Formula	Method	Remark	Shortest adatom–Cl bond length at the saddle point of the hop with the lowest activation energy [Å]	Height above the topmost atom of the clean surface at the saddle point of the lowest-barrier hop [Å]	Absolute Hirshfeld spin moment of the adatom at the saddle point of the easiest hop [Bohr magnetons]
a single Ga adatom on Si(111), with one Cl on each top Si atom	r2SCAN+rVV10	may depend on the cell and k-mesh	2.59	1.51	0.00